First-principles data

Within HSE06, a (100) slab of Rb2NiH4 (about 9 Å thick (on the ordered crystal's own axes), with F for the outermost H) is found to have an electron affinity (EA) of 1.8 eV.
Within r²SCAN, monoclinic Ga3AlAs2Sb2(010) surface in #8 (6.3 Å film) is found to have an electron affinity (EA) of 4.7 eV.
Within SCAN, orthorhombic SrHN(001) surface in #63 (13.6 Å film) is found to have an electron affinity (EA) of 1.2 eV.
orthorhombic SiGe(110) surface in #69 (12.7 Å film, hydrogen-capped) was studied in BEEF-vdW, where its electron affinity (EA) equals 4.0 eV.
Within HISS, orthorhombic Sr2MgSb2(100) surface in #36 (9.5 Å film) is found to have an electron affinity (EA) of 2.9 eV.
Within LAK, the (001) surface of SiSn in P4322 (5.9 Å film, hydrogen-capped) is found to have an electron affinity (EA) of 3.1 eV.
Within r²SCAN, trigonal MgBeZnTe3(11-20) surface in #156 (4.2 Å film) is found to have an electron affinity (EA) of 3.4 eV.
monoclinic Bi2Ti2O7(110) surface in #12 (5.6 Å film) was studied in HSE06, where its electron affinity (EA) equals 4.0 eV.
When ZrO2 (phase not stated) is measured, the electron affinity is 2.07 eV. monoclinic ZrO2(010) surface in #12 (7.4 Å film) was studied in LDA, where its electron affinity (EA) equals 3.1 eV.
Within HSEsol, cubic Ra2Sn(111) surface in #225 (4.9 Å film) is found to have an electron affinity (EA) of 2.2 eV.
Within BEEF-vdW, orthorhombic HgZn2S3(010) surface in #43 (5.9 Å film) is found to have an electron affinity (EA) of 4.3 eV.
A 2D form of NbS2Br2 was studied in r²SCAN, where its electron affinity (EA) equals 4.0 eV.
Within HISS+SOC, tetragonal KInTe2(100) surface in #140 (8.6 Å film) is found to have an electron affinity (EA) of 3.5 eV.
monoclinic CsTlTeSe2(010) surface in #12 (10.7 Å film) was studied in vdW-DF3-opt2, where its electron affinity (EA) equals 3.2 eV.
Within HSE06, the (010) surface of HgSbTeI in Cm (8.5 Å film) is found to have an electron affinity (EA) of 3.9 eV.
Within vdW-DF2, a (010) slab of BeZnSe2 (about 8 Å thick ({110} on the underlying cubic axes), with Te for the outermost Se) is found to have an electron affinity (EA) of 3.9 eV.
orthorhombic CaInBr3(010) surface in #63 (13.8 Å film) was studied in optB86b-vdW, where its electron affinity (EA) equals 3.0 eV.
tetragonal Al2AsBi(110) surface in #122 (10.6 Å film) was studied in r²SCAN, where its electron affinity (EA) equals 4.2 eV.
Within PBEsol+U, monoclinic TiRuO3(100) surface in #11 (10.4 Å film) is found to have an electron affinity (EA) of 5.2 eV.
monoclinic KAuCl4(001) surface in #14 (18.1 Å film) was studied in HSE03, where its electron affinity (EA) equals 4.8 eV.
Within PBEsol, monoclinic SnGe2SeTe2(010) surface in #8 (8.4 Å film) is found to have an electron affinity (EA) of 4.2 eV.
A 2D form of orthorhombic HRhS2 in #31 (1 layer) was studied in TM, where its electron affinity (EA) equals 4.6 eV.
Within r²SCAN, orthorhombic Cs2AgCl(001) surface in #63 (14.6 Å film) is found to have an electron affinity (EA) of 1.7 eV.
Within HISS+SOC, monoclinic Be2ZnTe3(010) surface in #9 (12.2 Å film) is found to have an electron affinity (EA) of 3.1 eV.